compound; symmetry; theory; energy of formation [eV per atom]
WAcO₄Br; C2/m, #12; r2SCAN; -2.8
Ba₄NS; C2/m, #12; r2SCAN+rVV10; -1.0